Simulation summary

1. the reaction 19/2 TiSi(s) + TiCpCl3(g) → 19/4 TiSi2(s) + 5 TiC(s) + 3/4 TiCl4(g) + 5/2 H2(g): rev-vdW-DF2 (remark: this method missed its lab check, putting depositions too far uphill) ΔE_elec of reaction -2.34 eV, ΔG_rxn (200 °C, each gas at 1 bar) -4.24 eV, ΔG_rxn (300 °C, each gas at 1 bar) -4.49 eV, ΔG_rxn (400 °C, each gas at 1 bar) -4.74 eV
2. reaction Ni(Me-amd)2(g) → Ni(s) + 2 C2H4(g) + 4 HCN(g) + 3 H2(g), Me-amd: N,N'-dimethylacetamidinate: r²SCAN+rVV10//rev-vdW-DF2 (remark: this method missed its lab check, putting depositions too far uphill) ΔE_elec of reaction 7.88 eV, ΔG_rxn (200 °C, each gas at 1 bar) 1.30 eV, ΔG_rxn (300 °C, each gas at 1 bar) 0.16 eV, ΔG_rxn (400 °C, each gas at 1 bar) -0.99 eV
3. reaction WF6(g) + 3 chd(g) → W(s) + 3 C6H6(g) + 6 HF(g), chd: 1,3-cyclohexadiene: r²SCAN+rVV10//rev-vdW-DF2 (remark: this method missed its lab check, putting depositions too far uphill) ΔE_elec of reaction 2.54 eV, ΔG_rxn (200 °C, each gas at 1 bar) -0.87 eV, ΔG_rxn (300 °C, each gas at 1 bar) -1.53 eV, ΔG_rxn (400 °C, each gas at 1 bar) -2.20 eV
4. reaction Zr(N(CH3)2)4(g) → Zr(s) + 4 CH3NCH2(g) + 2 H2(g): RPBE//rev-vdW-DF2 (remark: this method missed its lab check, putting depositions too far uphill) ΔE_elec of reaction 5.65 eV, ΔG_rxn (200 °C, each gas at 1 bar) 1.64 eV, ΔG_rxn (300 °C, each gas at 1 bar) 0.95 eV, ΔG_rxn (400 °C, each gas at 1 bar) 0.25 eV
5. reaction 2 Mo(N(CH3)2)4(g) + 8/3 (CH3)3CNH2(g) → Mo2N(s) + 8/3 CH3C(CH2)CH3(g) + 8 HN(CH3)2(g) + 5/6 N2(g): RPBE//rev-vdW-DF2 (remark: this method missed its lab check, putting depositions too far uphill) ΔE_elec of reaction -1.69 eV, ΔG_rxn (200 °C, each gas at 1 bar) -7.16 eV, ΔG_rxn (300 °C, each gas at 1 bar) -8.23 eV, ΔG_rxn (400 °C, each gas at 1 bar) -9.29 eV
6. reaction Pt(MeCp)(CH3)3(g) + 9 H2O(g) → Pt(s) + 9 CO(g) + 17 H2(g): r²SCAN+rVV10//rev-vdW-DF2 (remark: this method missed its lab check, putting depositions too far uphill) ΔE_elec of reaction 16.84 eV, ΔG_rxn (200 °C, each gas at 1 bar) 3.64 eV, ΔG_rxn (300 °C, each gas at 1 bar) 1.62 eV, ΔG_rxn (400 °C, each gas at 1 bar) -0.43 eV
7. the reaction CoCp(CO)2(g) + 2 SiH2Cl2(g) → CoSi2(s) + 5/2 C2H2(g) + 2 CO(g) + 4 HCl(g): rev-vdW-DF2 (remark: this method missed its lab check, putting depositions too far uphill) ΔE_elec of reaction 8.40 eV, ΔG_rxn (200 °C, each gas at 1 bar) 4.28 eV, ΔG_rxn (300 °C, each gas at 1 bar) 3.51 eV, ΔG_rxn (400 °C, each gas at 1 bar) 2.73 eV
8. reaction Cu(hfac)(vtms)(g) + 1/2 H2(g) → Cu(s) + Hhfac(g) + vtms(g), Hhfac: hexafluoroacetylacetone (enol), hfac: hexafluoroacetylacetonate, vtms: vinyltrimethylsilane, SiC5H12: rev-vdW-DF2 (remark: this method missed its lab check, putting depositions too far uphill) ΔE_elec of reaction -0.03 eV, ΔG_rxn (200 °C, each gas at 1 bar) -0.55 eV, ΔG_rxn (300 °C, each gas at 1 bar) -0.66 eV, ΔG_rxn (400 °C, each gas at 1 bar) -0.77 eV
9. reaction Ni(iPr-amd)2(g) + Al(CH3CH(CH2)CH3)3(g) → NiAl(s) + HiPr-amd(g) + 2 CH3C(CH2)CH3(g) + CH3CHCH2(g) + 2 CH3CCH(g) + CH3CN(g) + HCN(g) + 9/2 H2(g), HiPr-amd: N,N'-diisopropylacetamidine, iPr-amd: N,N'-diisopropylacetamidinate: rev-vdW-DF2 (remark: this method missed its lab check, putting depositions too far uphill) ΔE_elec of reaction 8.29 eV, ΔG_rxn (200 °C, each gas at 1 bar) -0.91 eV, ΔG_rxn (300 °C, each gas at 1 bar) -2.52 eV, ΔG_rxn (400 °C, each gas at 1 bar) -4.13 eV
10. reaction Hf(CH3)2Cp2(g) + SiCl4(g) + 9 H2(g) → HfSi(s) + 9/2 C2H4(g) + 3 CH4(g) + 4 HCl(g): RPBE//rev-vdW-DF2 (remark: this method missed its lab check, putting depositions too far uphill) ΔE_elec of reaction -0.58 eV, ΔG_rxn (200 °C, each gas at 1 bar) -0.87 eV, ΔG_rxn (300 °C, each gas at 1 bar) -1.13 eV, ΔG_rxn (400 °C, each gas at 1 bar) -1.36 eV
11. the reaction Ni(dmap)2(g) + 3 SiH2Cl2(g) → NiSi2(s) + CH3N(CH3)CH2C(CH3)O(g) + CH3CHCH2(g) + CH3NCH2(g) + SiCl2(g) + H2(g) + 4 HCl(g) + H2O(g), dmap: 1-dimethylamino-2-propoxide: RPBE//rev-vdW-DF2 (remark: this method missed its lab check, putting depositions too far uphill) ΔE_elec of reaction 3.38 eV, ΔG_rxn (200 °C, each gas at 1 bar) -1.68 eV, ΔG_rxn (300 °C, each gas at 1 bar) -2.63 eV, ΔG_rxn (400 °C, each gas at 1 bar) -3.59 eV
12. reaction Co(acac)2(g) + 8 O2(g) → Co(s) + 10 CO2(g) + 7 H2(g), acac: acetylacetonate: RPBE//rev-vdW-DF2 (remark: this method missed its lab check, putting depositions too far uphill) ΔE_elec of reaction -30.64 eV, ΔG_rxn (200 °C, each gas at 1 bar) -36.33 eV, ΔG_rxn (300 °C, each gas at 1 bar) -37.27 eV, ΔG_rxn (400 °C, each gas at 1 bar) -38.23 eV
13. reaction MoH2Cp2(g) + 2 SiH4(g) → MoSi2(s) + CpH(g) + 3/2 C2H4(g) + C2H2(g) + 3 H2(g): rev-vdW-DF2 (remark: this method missed its lab check, putting depositions too far uphill) ΔE_elec of reaction 0.43 eV, ΔG_rxn (200 °C, each gas at 1 bar) -1.90 eV, ΔG_rxn (300 °C, each gas at 1 bar) -2.39 eV, ΔG_rxn (400 °C, each gas at 1 bar) -2.89 eV
14. reaction Ti(N(CH3)2)2Cl2(g) + 2 SiH3N(CH3)2(g) → TiSi2(s) + 4 CH3NCH2(g) + 4 H2(g) + 2 HCl(g): RPBE//rev-vdW-DF2 (remark: this method missed its lab check, putting depositions too far uphill) ΔE_elec of reaction 6.41 eV, ΔG_rxn (200 °C, each gas at 1 bar) 1.35 eV, ΔG_rxn (300 °C, each gas at 1 bar) 0.47 eV, ΔG_rxn (400 °C, each gas at 1 bar) -0.42 eV
15. the reaction Rh(MeCp)(chd)(g) + 33/4 O2(g) → Rh(s) + C6H6(g) + 6 CO2(g) + 9/2 H2O(g), chd: 1,3-cyclohexadiene: r²SCAN+rVV10//rev-vdW-DF2 (remark: this method missed its lab check, putting depositions too far uphill) ΔE_elec of reaction -34.45 eV, ΔG_rxn (200 °C, each gas at 1 bar) -35.66 eV, ΔG_rxn (300 °C, each gas at 1 bar) -35.95 eV, ΔG_rxn (400 °C, each gas at 1 bar) -36.24 eV
16. reaction 4 HfCpCl3(g) + 4 SiH2I2(g) → HfSi2(s) + 3 HfCl4(g) + 2 SiI4(g) + 10 C2H2(g) + 4 H2(g): optB88-vdW//rev-vdW-DF2 (remark: this method missed its lab check, putting depositions too far uphill) ΔE_elec of reaction 24.26 eV, ΔG_rxn (200 °C, each gas at 1 bar) 15.44 eV, ΔG_rxn (300 °C, each gas at 1 bar) 13.83 eV, ΔG_rxn (400 °C, each gas at 1 bar) 12.21 eV
17. reaction of 4 IrF6(g) with 10 SiH4(g) to give Ir4Si5(s), 5 SiF4(g), 18 H2(g) and 4 HF(g): RPBE//rev-vdW-DF2 (remark: this method missed its lab check, putting depositions too far uphill) ΔE_elec of reaction -52.86 eV, ΔG_rxn (200 °C, each gas at 1 bar) -59.78 eV, ΔG_rxn (300 °C, each gas at 1 bar) -61.16 eV, ΔG_rxn (400 °C, each gas at 1 bar) -62.58 eV
18. the reaction 3 HfCl4(g) + 9/2 (CH3)2NNH2(g) → Hf3N4(s) + 9/2 CH3NCH2(g) + 12 HCl(g) + 1/2 NH3(g): r²SCAN+rVV10//rev-vdW-DF2 (remark: this method missed its lab check, putting depositions too far uphill) ΔE_elec of reaction 7.21 eV, ΔG_rxn (200 °C, each gas at 1 bar) -0.41 eV, ΔG_rxn (300 °C, each gas at 1 bar) -1.66 eV, ΔG_rxn (400 °C, each gas at 1 bar) -2.92 eV
19. reaction 5 Ti(N(CH3)2)2Cl2(g) + 22 SiHCl3(g) → Ti5Si3(s) + 19 SiCl4(g) + 10 CH3NCH2(g) + 16 H2(g): r²SCAN+rVV10//rev-vdW-DF2 (remark: this method missed its lab check, putting depositions too far uphill) ΔE_elec of reaction 18.81 eV, ΔG_rxn (200 °C, each gas at 1 bar) 7.59 eV, ΔG_rxn (300 °C, each gas at 1 bar) 5.72 eV, ΔG_rxn (400 °C, each gas at 1 bar) 3.82 eV
20. reaction Cu(hfac)(cod)(g) + 1/2 [AlI3]2(g) + 10 H2(g) → CuAl(s) + cod(g) + CH3CCH(g) + C2H4(g) + 2 H2O(g) + 6 HF(g) + 3 HI(g), cod: 1,5-cyclooctadiene, hfac: hexafluoroacetylacetonate: RPBE//rev-vdW-DF2 (remark: this method missed its lab check, putting depositions too far uphill) ΔE_elec of reaction -1.63 eV, ΔG_rxn (200 °C, each gas at 1 bar) -3.61 eV, ΔG_rxn (300 °C, each gas at 1 bar) -4.23 eV, ΔG_rxn (400 °C, each gas at 1 bar) -4.81 eV
21. reaction Zr(CH3)2Cp2(g) + 3 SiH2I2(g) → ZrSi2(s) + CpH(g) + SiI4(g) + 7/2 C2H4(g) + 2 HI(g): rev-vdW-DF2 (remark: this method missed its lab check, putting depositions too far uphill) ΔE_elec of reaction 2.25 eV, ΔG_rxn (200 °C, each gas at 1 bar) 0.10 eV, ΔG_rxn (300 °C, each gas at 1 bar) -0.37 eV, ΔG_rxn (400 °C, each gas at 1 bar) -0.82 eV
22. the reaction Ti(C6H6)2(g) + 9 AlH(CH3)2(g) → Al3Ti(s) + 6 Al(CH3)3(g) + 2 C6H6(g) + 9/2 H2(g): RPBE//rev-vdW-DF2 (remark: this method missed its lab check, putting depositions too far uphill) ΔE_elec of reaction -5.72 eV, ΔG_rxn (200 °C, each gas at 1 bar) -6.05 eV, ΔG_rxn (300 °C, each gas at 1 bar) -6.17 eV, ΔG_rxn (400 °C, each gas at 1 bar) -6.28 eV
23. the reaction Ru(hfac)2(CO)2(g) + 5/2 CH3OH(g) + 6 O2(g) → Ru(s) + 6 CO2(g) + 17/2 CO(g) + 12 HF(g), hfac: hexafluoroacetylacetonate: r²SCAN+rVV10//rev-vdW-DF2 (remark: this method missed its lab check, putting depositions too far uphill) ΔE_elec of reaction -17.98 eV, ΔG_rxn (200 °C, each gas at 1 bar) -31.14 eV, ΔG_rxn (300 °C, each gas at 1 bar) -33.68 eV, ΔG_rxn (400 °C, each gas at 1 bar) -36.21 eV
24. reaction Sc(Me-amd)Cp2(g) + 4 [Al(CH3)2Cl]2(g) → Al3Sc(s) + AlCp(g) + 4 Al(CH3)Cl2(g) + 19/2 C2H4(g) + 2 HCN(g) + 5 H2(g), Me-amd: N,N'-dimethylacetamidinate: rev-vdW-DF2 (remark: this method missed its lab check, putting depositions too far uphill) ΔE_elec of reaction 19.00 eV, ΔG_rxn (200 °C, each gas at 1 bar) 6.74 eV, ΔG_rxn (300 °C, each gas at 1 bar) 4.50 eV, ΔG_rxn (400 °C, each gas at 1 bar) 2.30 eV
25. reaction 3 Al(N(CH3)2)3(g) + 2 NiCp(NO)(g) + 9/2 H2(g) → Ni2Al3(s) + 2 CpH(g) + 3 HN(CH3)2(g) + 6 CH3NCH2(g) + 2 NH3(g) + 2 H2O(g): optB88-vdW//rev-vdW-DF2 (remark: this method missed its lab check, putting depositions too far uphill) ΔE_elec of reaction 0.51 eV, ΔG_rxn (200 °C, each gas at 1 bar) -4.12 eV, ΔG_rxn (300 °C, each gas at 1 bar) -5.13 eV, ΔG_rxn (400 °C, each gas at 1 bar) -6.12 eV
26. reaction Ir(hfac)(CO)2(g) + 1/4 B2H6(g) → Ir(s) + 1/2 BH2OC(CF3)(CHC(CF3)(O))(g) + 1/2 Hhfac(g) + 2 CO(g), Hhfac: hexafluoroacetylacetone (enol), hfac: hexafluoroacetylacetonate: RPBE//rev-vdW-DF2 (remark: this method missed its lab check, putting depositions too far uphill) ΔE_elec of reaction 1.02 eV, ΔG_rxn (200 °C, each gas at 1 bar) -0.33 eV, ΔG_rxn (300 °C, each gas at 1 bar) -0.59 eV, ΔG_rxn (400 °C, each gas at 1 bar) -0.85 eV
27. reaction Ni(dmap)2(g) + 3 SiH2I2(g) → NiSi(s) + 2 SiI3OCH(CH2N(CH3)2)(CH3)(g) + 3 H2(g), dmap: 1-dimethylamino-2-propoxide: rev-vdW-DF2 (remark: this method missed its lab check, putting depositions too far uphill) ΔE_elec of reaction -3.75 eV, ΔG_rxn (200 °C, each gas at 1 bar) -4.15 eV, ΔG_rxn (300 °C, each gas at 1 bar) -4.22 eV, ΔG_rxn (400 °C, each gas at 1 bar) -4.31 eV
28. reaction Mo(CO)6(g) + NH3(g) → MoN(s) + 6 CO(g) + 3/2 H2(g): RPBE//rev-vdW-DF2 (remark: this method missed its lab check, putting depositions too far uphill) ΔE_elec of reaction 4.91 eV, ΔG_rxn (200 °C, each gas at 1 bar) 0.73 eV, ΔG_rxn (300 °C, each gas at 1 bar) -0.01 eV, ΔG_rxn (400 °C, each gas at 1 bar) -0.74 eV
29. the reaction Co(tmeda)Cl2(g) → Co(s) + 5/2 C(s) + N2(g) + 7/2 CH4(g) + 2 HCl(g), tmeda: tetramethylethylenediamine: optB88-vdW//rev-vdW-DF2 (remark: this method missed its lab check, putting depositions too far uphill) ΔE_elec of reaction -0.87 eV, ΔG_rxn (200 °C, each gas at 1 bar) -5.16 eV, ΔG_rxn (300 °C, each gas at 1 bar) -5.92 eV, ΔG_rxn (400 °C, each gas at 1 bar) -6.67 eV